First-principles data

formula	symmetry	case	functional	result
Ge2BiSbS5	Cm	-1% uniaxial strain along [001]	r²SCAN	first-shell Ge bond distance (max.) 3.453 Å; mean transverse strain ε_trans 0.243 %
GeSi2O6	#5	(001) plane strained biaxially by +1.2%	PBEsol	first-shell Ge bond distance (max.) 1.742 Å; ε⊥ (normal to the (001) plane) -0.363 %
orthorhombic ZnGeN2	#33	(001) plane strained biaxially by -3%	PBEsol	first-shell Ge bond distance (max.) 1.858 Å
PdNiGeSi	#6	3 GPa	r²SCAN	first-shell Ge bond distance (max.) 2.788 Å; volumetric change -1.846 %
HfNiGe2Si2	#22	1.5 GPa	PBE	first-shell Ge bond distance (max.) 2.850 Å; volumetric change -1.264 %
ordered Ge0.25Si0.75	#5	(001) plane strained biaxially by -1.5%	PBEsol	first-shell Ge bond distance (max.) 2.454 Å; ε⊥ (normal to the (001) plane) 0.976 %
ordered Si2.5Ge0.5C2	#44	-	r²SCAN	first-shell Ge bond distance (max.) 2.291 Å
AgCu2Ge	#6	ε_[010] = -1.5%, uniaxial	r²SCAN	first-shell Ge bond distance (max.) 3.161 Å; mean transverse strain ε_trans 0.710 %